{"compound": "Si-I", "system": "Cr_{Si}, charge 0, spin 1, about Td symmetry, nucleus: Si with 4 Si at 2.35 to 2.36 Å, 5.95 Å from the atom with the most spin, mean of 12 alike", "method": "HSE", "remark": "may be spin-contaminated; the isotropic part lacks core polarization", "isotropic HFCC of ²⁹Si [MHz]": 4.98, "anisotropic ²⁹Si hyperfine constant b (A∥ = a + 2b) [MHz]": 1.11}